Calculations on Hf on Al's site next to Si on Al's site in wurtzite AlN in P63mc (charge +1, spin 1/2, about C1 symmetry) with DD-PBE0 on HSE06 geometries (remark: sensitive to the k-mesh) yield a total spin-up minus spin-down population of the Al atoms of 0.22 electrons, a total spin-up minus spin-down population of the Hf atoms of 0.48 electrons, a total spin-up minus spin-down population of the N atoms of 0.27 electrons and a total spin-up minus spin-down population of the Si atoms of 0.02 electrons.

With PBEsol on HSE06 geometries, we obtain for the point defect Ru_i in alpha-Al2O3 in R-3c (defect charge +3, electron spin 1/2, point symmetry ~C1) a total spin-up minus spin-down population of the Al atoms of 0.02 electrons, a total spin-up minus spin-down population of the O atoms of 0.25 electrons and a total spin-up minus spin-down population of the Ru atoms of 0.73 electrons.